1. BaSrO2 (R-3m): r2SCAN meta-GGA mean αL (100 K) 8.9 ×10⁻⁶ K⁻¹, mean αL (200 K) 12.7 ×10⁻⁶ K⁻¹, mean αL (300 K) 13.8 ×10⁻⁶ K⁻¹, mean αL (400 K) 14.3 ×10⁻⁶ K⁻¹, mean αL (500 K) 14.5 ×10⁻⁶ K⁻¹, mean αL (700 K) 14.7 ×10⁻⁶ K⁻¹
2. Ti₃Co₂₀B₆ (Fm3̄m, #225): r2SCAN meta-GGA mean αL (1000 K) 10.7 ×10⁻⁶ K⁻¹, mean αL (1300 K) 10.8 ×10⁻⁶ K⁻¹
3. CaNb₃O₆ (Immm, #71): r2SCAN meta-GGA mean αL (1000 K) 8.1 ×10⁻⁶ K⁻¹, mean αL (1300 K) 8.1 ×10⁻⁶ K⁻¹
4. chalcopyrite-ordered GaSb₀.₅As₀.₅: r2SCAN+rVV10 mean αL (1000 K) 6.9 ×10⁻⁶ K⁻¹, mean αL (1300 K) 6.9 ×10⁻⁶ K⁻¹
5. 8H-SiC (P6₃mc, #186): r2SCAN meta-GGA mean αL (100 K) 0.2 ×10⁻⁶ K⁻¹, mean αL (200 K) 1.2 ×10⁻⁶ K⁻¹, mean αL (300 K) 2.4 ×10⁻⁶ K⁻¹, mean αL (400 K) 3.3 ×10⁻⁶ K⁻¹, mean αL (500 K) 3.9 ×10⁻⁶ K⁻¹, mean αL (700 K) 4.6 ×10⁻⁶ K⁻¹ [expt.: SiC (phase not stated): linear thermal expansion coefficient = 4.2 10⁻⁶/K (ceramic, sintered)]
6. Ga₂Te₅ (I4/m, #87): r2SCAN+rVV10 mean αL (100 K) 10.2 ×10⁻⁶ K⁻¹, mean αL (200 K) 11.7 ×10⁻⁶ K⁻¹, mean αL (300 K) 12.0 ×10⁻⁶ K⁻¹, mean αL (400 K) 12.1 ×10⁻⁶ K⁻¹, mean αL (500 K) 12.2 ×10⁻⁶ K⁻¹, mean αL (700 K) 12.2 ×10⁻⁶ K⁻¹
7. ordered Cd₀.₇₅Zn₀.₂₅Te (P4̄3m, #215): r2SCAN+rVV10 mean αL (100 K) 3.5 ×10⁻⁶ K⁻¹, mean αL (200 K) 5.5 ×10⁻⁶ K⁻¹, mean αL (300 K) 6.0 ×10⁻⁶ K⁻¹, mean αL (400 K) 6.2 ×10⁻⁶ K⁻¹, mean αL (500 K) 6.2 ×10⁻⁶ K⁻¹, mean αL (700 K) 6.3 ×10⁻⁶ K⁻¹
8. Ti5CuSb2 (I4/mcm): r2SCAN meta-GGA mean αL (100 K) 7.4 ×10⁻⁶ K⁻¹, mean αL (200 K) 10.7 ×10⁻⁶ K⁻¹, mean αL (300 K) 11.6 ×10⁻⁶ K⁻¹, mean αL (400 K) 12.0 ×10⁻⁶ K⁻¹, mean αL (500 K) 12.2 ×10⁻⁶ K⁻¹, mean αL (700 K) 12.4 ×10⁻⁶ K⁻¹
9. CdIn₂SnAs₄ (I4̄2m, #121): r2SCAN+rVV10 mean αL (1000 K) 5.4 ×10⁻⁶ K⁻¹, mean αL (1300 K) 5.5 ×10⁻⁶ K⁻¹
10. Mg3P2 (Ia-3): r2SCAN meta-GGA mean αL (1000 K) 11.0 ×10⁻⁶ K⁻¹, mean αL (1300 K) 11.0 ×10⁻⁶ K⁻¹
11. ordered In₀.₇₅Ga₀.₂₅N (Cm, #8): r2SCAN meta-GGA mean αL (200 K) 2.8 ×10⁻⁶ K⁻¹, mean αL (300 K) 4.2 ×10⁻⁶ K⁻¹, mean αL (400 K) 5.0 ×10⁻⁶ K⁻¹, mean αL (500 K) 5.4 ×10⁻⁶ K⁻¹, mean αL (700 K) 5.8 ×10⁻⁶ K⁻¹, mean αL (1000 K) 6.1 ×10⁻⁶ K⁻¹
12. Ba5Ta4O15 (P-3m1): r2SCAN meta-GGA mean αL (1000 K) 12.0 ×10⁻⁶ K⁻¹, mean αL (1300 K) 12.1 ×10⁻⁶ K⁻¹
13. RuB2 (Pmmn): r2SCAN meta-GGA mean αL (100 K) 1.3 ×10⁻⁶ K⁻¹, mean αL (200 K) 3.4 ×10⁻⁶ K⁻¹, mean αL (300 K) 4.9 ×10⁻⁶ K⁻¹, mean αL (400 K) 5.9 ×10⁻⁶ K⁻¹, mean αL (500 K) 6.4 ×10⁻⁶ K⁻¹, mean αL (700 K) 7.0 ×10⁻⁶ K⁻¹
14. BaLu₂O₄ (Pnma, #62): r2SCAN meta-GGA mean αL (100 K) 4.8 ×10⁻⁶ K⁻¹, mean αL (200 K) 7.9 ×10⁻⁶ K⁻¹, mean αL (300 K) 9.1 ×10⁻⁶ K⁻¹, mean αL (400 K) 9.7 ×10⁻⁶ K⁻¹, mean αL (500 K) 10.0 ×10⁻⁶ K⁻¹, mean αL (700 K) 10.3 ×10⁻⁶ K⁻¹
15. ordered Ga₀.₂₅Al₁.₇₅O₃ (R3̄, #148): r2SCAN meta-GGA mean αL (100 K) 1.0 ×10⁻⁶ K⁻¹, mean αL (200 K) 3.8 ×10⁻⁶ K⁻¹, mean αL (300 K) 5.7 ×10⁻⁶ K⁻¹, mean αL (400 K) 6.8 ×10⁻⁶ K⁻¹, mean αL (500 K) 7.5 ×10⁻⁶ K⁻¹, mean αL (700 K) 8.1 ×10⁻⁶ K⁻¹
16. C40 TaSi2 (P6222): r2SCAN meta-GGA mean αL (1000 K) 8.2 ×10⁻⁶ K⁻¹, mean αL (1300 K) 8.2 ×10⁻⁶ K⁻¹
17. AlB2-type TiB2 (P6/mmm): r2SCAN meta-GGA mean αL (100 K) 0.9 ×10⁻⁶ K⁻¹, mean αL (200 K) 3.3 ×10⁻⁶ K⁻¹, mean αL (300 K) 5.0 ×10⁻⁶ K⁻¹, mean αL (400 K) 6.1 ×10⁻⁶ K⁻¹, mean αL (500 K) 6.8 ×10⁻⁶ K⁻¹, mean αL (700 K) 7.5 ×10⁻⁶ K⁻¹ [expt.: linear thermal expansion coefficient = 8 10⁻⁶/K]
18. Zr₅Te₄ (I4/m, #87): r2SCAN meta-GGA mean αL (1000 K) 11.6 ×10⁻⁶ K⁻¹, mean αL (1300 K) 11.8 ×10⁻⁶ K⁻¹
19. Ti₃TaN₄ (Pm3̄m, #221): r2SCAN meta-GGA mean αL (1000 K) 9.5 ×10⁻⁶ K⁻¹, mean αL (1300 K) 9.7 ×10⁻⁶ K⁻¹
20. Sr₆ZrO₈ (Fm3̄m, #225): r2SCAN meta-GGA mean αL (100 K) 5.5 ×10⁻⁶ K⁻¹, mean αL (200 K) 9.4 ×10⁻⁶ K⁻¹, mean αL (300 K) 10.8 ×10⁻⁶ K⁻¹, mean αL (400 K) 11.4 ×10⁻⁶ K⁻¹, mean αL (500 K) 11.7 ×10⁻⁶ K⁻¹, mean αL (700 K) 12.0 ×10⁻⁶ K⁻¹
21. Bi₂(SeO₃)₂(SeO₄) (C2/c, #15): r2SCAN meta-GGA mean αL (100 K) 9.0 ×10⁻⁶ K⁻¹, mean αL (200 K) 11.6 ×10⁻⁶ K⁻¹, mean αL (300 K) 12.6 ×10⁻⁶ K⁻¹, mean αL (400 K) 13.1 ×10⁻⁶ K⁻¹, mean αL (500 K) 13.3 ×10⁻⁶ K⁻¹, mean αL (700 K) 13.6 ×10⁻⁶ K⁻¹
22. BaAgSeF (P4/nmm, #129): r2SCAN meta-GGA mean αL (100 K) 17.2 ×10⁻⁶ K⁻¹, mean αL (200 K) 20.0 ×10⁻⁶ K⁻¹, mean αL (300 K) 21.0 ×10⁻⁶ K⁻¹, mean αL (400 K) 22.0 ×10⁻⁶ K⁻¹, mean αL (500 K) 22.0 ×10⁻⁶ K⁻¹, mean αL (700 K) 22.0 ×10⁻⁶ K⁻¹
23. HfZrO4 (P21): r2SCAN meta-GGA mean αL (200 K) 5.5 ×10⁻⁶ K⁻¹, mean αL (300 K) 6.8 ×10⁻⁶ K⁻¹, mean αL (400 K) 7.5 ×10⁻⁶ K⁻¹, mean αL (500 K) 7.9 ×10⁻⁶ K⁻¹, mean αL (700 K) 8.3 ×10⁻⁶ K⁻¹, mean αL (1000 K) 8.5 ×10⁻⁶ K⁻¹
24. ordered In₀.₅Al₀.₅Sb (I4̄2d, #122): r2SCAN+rVV10 mean αL (1000 K) 5.6 ×10⁻⁶ K⁻¹, mean αL (1300 K) 5.6 ×10⁻⁶ K⁻¹
25. AlB2-type ZrB₂: r2SCAN meta-GGA mean αL (100 K) 1.3 ×10⁻⁶ K⁻¹, mean αL (200 K) 3.5 ×10⁻⁶ K⁻¹, mean αL (300 K) 5.0 ×10⁻⁶ K⁻¹, mean αL (400 K) 6.0 ×10⁻⁶ K⁻¹, mean αL (500 K) 6.5 ×10⁻⁶ K⁻¹, mean αL (700 K) 7.1 ×10⁻⁶ K⁻¹ [expt.: linear thermal expansion coefficient = 5.9 10⁻⁶/K (AlB2 type (C32), ceramic)]
26. L12 Cu₃Al (Pm3̄m, #221): r2SCAN meta-GGA mean αL (100 K) 9.1 ×10⁻⁶ K⁻¹, mean αL (200 K) 13.4 ×10⁻⁶ K⁻¹, mean αL (300 K) 14.6 ×10⁻⁶ K⁻¹, mean αL (400 K) 15.1 ×10⁻⁶ K⁻¹, mean αL (500 K) 15.4 ×10⁻⁶ K⁻¹, mean αL (700 K) 15.6 ×10⁻⁶ K⁻¹
27. Ag₃Mg₂SbO₆ (P3₁12, #151): r2SCAN meta-GGA mean αL (200 K) 6.8 ×10⁻⁶ K⁻¹, mean αL (300 K) 8.6 ×10⁻⁶ K⁻¹, mean αL (400 K) 9.6 ×10⁻⁶ K⁻¹, mean αL (500 K) 10.1 ×10⁻⁶ K⁻¹, mean αL (700 K) 10.6 ×10⁻⁶ K⁻¹, mean αL (1000 K) 10.9 ×10⁻⁶ K⁻¹
28. BaSnSi₃O₉ (P6̄c2, #188): r2SCAN meta-GGA mean αL (1300 K) 4.5 ×10⁻⁶ K⁻¹
29. Sc2AsTe (P63/mmc): r2SCAN meta-GGA mean αL (1000 K) 12.2 ×10⁻⁶ K⁻¹, mean αL (1300 K) 12.4 ×10⁻⁶ K⁻¹
30. Sc₈Te (P6̄2m, #189): r2SCAN meta-GGA mean αL (1000 K) 12.4 ×10⁻⁶ K⁻¹
31. Hf₂S (P6₃/mmc, #194): r2SCAN meta-GGA mean αL (1000 K) 7.3 ×10⁻⁶ K⁻¹, mean αL (1300 K) 7.4 ×10⁻⁶ K⁻¹
32. ScGe (Cmcm, #63): r2SCAN meta-GGA mean αL (100 K) 6.8 ×10⁻⁶ K⁻¹, mean αL (200 K) 10.4 ×10⁻⁶ K⁻¹, mean αL (300 K) 11.4 ×10⁻⁶ K⁻¹, mean αL (400 K) 11.8 ×10⁻⁶ K⁻¹, mean αL (500 K) 12.0 ×10⁻⁶ K⁻¹, mean αL (700 K) 12.2 ×10⁻⁶ K⁻¹